rhombohedral Nb2Mo2N3 (R-3m, #166), nonmagnetic calculation
functional: DFT (r2SCAN)
rigidity modulus: 163 GPa
Young's modulus E: 419 GPa

ScTiBeSi2 (P4/mbm)
functional: DFT (r2SCAN)
rigidity modulus: 92 GPa
Young's modulus E: 220 GPa

beta-MnO2 (P42/mnm)
functional: DFT (r2SCAN)
rigidity modulus: 118 GPa
Young's modulus E: 308 GPa

cubic Li2CuSi (F-43m, #216)
functional: DFT (PBE)
rigidity modulus: 50 GPa
Young's modulus E: 120 GPa

orthorhombic ScRhAl (Pnma, #62)
functional: DFT (r2SCAN)
rigidity modulus: 38 GPa
Young's modulus E: 105 GPa

trigonal Pb2(BO3)Br (P321, #150)
functional: r2SCAN+rVV10
rigidity modulus: 16 GPa
Young's modulus E: 42 GPa

tetragonal Ce3V2N6 (I4/mmm, #139)
functional: DFT (r2SCAN)
rigidity modulus: 102 GPa
Young's modulus E: 255 GPa

Ti2CCl2 MXene
functional: r2SCAN+rVV10
rigidity modulus: 40 GPa
Young's modulus E: 100 GPa

BaGd2Te4 (Pnma)
functional: r2SCAN+rVV10
rigidity modulus: 21 GPa
Young's modulus E: 54 GPa

hexagonal Gd3TlB4 (P-6m2, #187)
functional: DFT (r2SCAN)
rigidity modulus: 61.3 GPa
Young's modulus E: 153 GPa

elpasolite Cs2NaScBr6
functional: r2SCAN+rVV10
rigidity modulus: 13 GPa
Young's modulus E: 33 GPa

hexagonal AcPtSb (P63/mmc, #194)
functional: r2SCAN+rVV10
rigidity modulus: 35.2 GPa
Young's modulus E: 93.8 GPa

tetragonal SrRuZnP2 (P4/nmm, #129)
functional: DFT (r2SCAN)
rigidity modulus: 30 GPa
Young's modulus E: 79 GPa

CoPd4Be5 (P4/mmm)
functional: DFT (r2SCAN)
rigidity modulus: 102 GPa
Young's modulus E: 260 GPa

orthorhombic HgCdTe2 (Pbam, #55)
functional: r2SCAN+rVV10
rigidity modulus: 11 GPa
Young's modulus E: 29 GPa

PrPdPtB (P3212)
functional: DFT (PBE)
rigidity modulus: 39.1 GPa
Young's modulus E: 106 GPa